DFT results

At the r²SCAN+rVV10 level, Rb substituting for K (12-fold site) in K3CrO8 (I-42m) (1 in 6) shows a cell spin magnetic moment of 2 μB and a maximum site-projected spin moment of 1.113 μB.
At the rVV10 level, Si substituting for Sb in stibioclaudetite (SbAsO3) (P21/c) (1 in 8) shows a cell spin magnetic moment of 1 μB and a maximum site-projected spin moment of 0.140 μB.